DFT results

| crystal | method | remark | result |
|---|---|---|---|
| ZnS(110) [F4̄3m] covered by ZnSe(110) [F4̄3m] | r²SCAN+rVV10 | - | work of separation W_sep 1.25 J/m^2; shortest nearest-neighbour distance across the interface 2.31 Å; interfacial dipole energy 0.0470 eV |
| Fm-3m Na2Te(110) on Fm-3m YN(100) | r²SCAN+rVV10 | - | work of separation W_sep 0.482 J/m^2; shortest nearest-neighbour distance across the interface 2.92 Å; interfacial dipole energy 0.515 eV |
| Fm-3m CaS(100) on P4/nmm ThOS(001) | r²SCAN+rVV10 | - | work of separation W_sep 1.01 J/m^2; shortest nearest-neighbour distance across the interface 2.70 Å; interfacial dipole energy -1.29 eV |
| ZrTe(101̄0) [P6̄m2] covered by MoP(0001) [P6̄m2] | r²SCAN+rVV10 | - | work of separation W_sep 2.30 J/m^2; shortest nearest-neighbour distance across the interface 2.66 Å; work function difference (MoP minus ZrTe) -0.357 eV |
| LaOBr(001) [P4/nmm] covered by BaSnO₃(100) [Pm3̄m] | r²SCAN+rVV10 | - | work of separation W_sep 0.456 J/m^2; shortest nearest-neighbour distance across the interface 2.89 Å; interfacial dipole energy 1.15 eV |
| Fm-3m Au(111) on Pnma NiGe(101) | r²SCAN+rVV10 | - | work of separation W_sep 2.44 J/m^2; shortest nearest-neighbour distance across the interface 2.52 Å; work function difference (Au minus NiGe) 0.550 eV |
| AcOCl(001) [P4/nmm] covered by CaO₂H₂(0001) [P3̄m1] | r²SCAN+rVV10 | - | work of separation W_sep 0.224 J/m^2; shortest nearest-neighbour distance across the interface 2.36 Å; interfacial dipole energy -0.347 eV |
| CoAl(110) on Nb2C(01−11) (anti-CdI2 structure) | r²SCAN+rVV10 | - | work of separation W_sep 3.56 J/m^2; adhesion work (no more than twice the surface energy of the metal) 3.56 J/m^2; Young's contact angle 70.7 deg; interfacial distance 2.02 Å |
| P4/nmm CaHCl(001) on P-3m1 Sm2O2S(01-11) | r²SCAN+rVV10 | - | work of separation W_sep 0.559 J/m^2; shortest nearest-neighbour distance across the interface 2.61 Å; interfacial dipole energy 0.468 eV |
| PbS(110) [Fm3̄m] covered by InP(110) [F4̄3m], coincidence cell 2 | r²SCAN+rVV10 | - | work of separation W_sep 1.03 J/m^2; shortest nearest-neighbour distance across the interface 2.57 Å; interfacial dipole energy 0.732 eV |
| SrPd₂(111) [Fd3̄m] covered by Pd(111) [Fm3̄m] | r²SCAN+rVV10 | - | work of separation W_sep 2.64 J/m^2; shortest nearest-neighbour distance across the interface 2.69 Å; work function difference (Pd minus SrPd₂) 2.42 eV |
| W₅Si₃(100) [I4/mcm] covered by W(100) [Im3̄m] | r²SCAN+rVV10 | - | work of separation W_sep 4.63 J/m^2; shortest nearest-neighbour distance across the interface 2.42 Å; work function difference (W minus W₅Si₃) -0.0932 eV |
| Bi₂MoO₆(100) [Pca2₁] covered by ZnO(112̄0) [P6₃mc] | r²SCAN+rVV10 | - | work of separation W_sep 1.49 J/m^2; shortest nearest-neighbour distance across the interface 1.95 Å; interfacial dipole energy -0.443 eV |
| Sr₄As₂O(001) [I4/mmm] covered by NaBr(100) [Fm3̄m] | r²SCAN+rVV10 | - | work of separation W_sep 0.381 J/m^2; shortest nearest-neighbour distance across the interface 3.05 Å; interfacial dipole energy 0.0831 eV |
| LiOH(001) [P4/nmm] covered by Hf(101̄0) [P6₃/mmc] | r²SCAN+rVV10 | this method failed a lab check: work of separation | work of separation W_sep 1.58 J/m^2 |
| MnAs(101̄0) [P6₃/mmc] covered by Cu₃Au(100) [Pm3̄m] | r²SCAN+rVV10 | - | work of separation W_sep 2.27 J/m^2; shortest nearest-neighbour distance across the interface 2.31 Å; work function difference (Cu₃Au minus MnAs) -0.384 eV |